Crystal  Space group  Method  Result  expt.
BiO2Zr2 (001)  #139  r2SCAN meta-GGA  workfunction 5.07 eV  -
PbCuAsS3  Pmn21  an optimally tuned hybrid with spin-orbit coupling  calculated band gap Eg 1.36 eV  band gap 1.33 eV (295 K)